{"compound": "Co2ZrSi2", "space_group": "Fmmm", "method": "HSE06", "density of states within about 0.4 eV of the Fermi energy [states/eV per atom]": 0.296}
{"compound": "Au6Mg3CaLi2", "space_group": "Cmmm", "method": "PBEsol", "remark": "doubtful: it relaxed to a cell whose proportions differ from the given one's by over 8%", "density of states within about 0.4 eV of the Fermi energy [states/eV per atom]": 0.315, "highest zone-center phonon frequency of the computed cell [cm⁻¹]": 315.3, "formation energy referenced to the P4/mmm phases of CaMgAu2 and LiMgAu2 [meV/atom]": 38.01}
{"compound": "AgNiSrSi2", "space_group": "F222", "method": "PBEsol", "density of states within about 0.4 eV of the Fermi energy [states/eV per atom]": 0.553, "highest zone-center phonon frequency of the computed cell [cm⁻¹]": 339.6}
{"compound": "Ni2Fe2PdCr", "space_group": "Imm2", "method": "PBEsol", "remark": "not the ground state; doubtful: two programs disagree under PBEsol", "density of states within about 0.4 eV of the Fermi energy [states/eV per atom]": 1.097, "spin polarisation in the vicinity of the Fermi level [%]": -45.01, "largest on-site spin moment [μB]": 2.730, "formation energy referenced to the F-43m phases of CrPdNi4 and CrPdFe4 [meV/atom]": 1.491}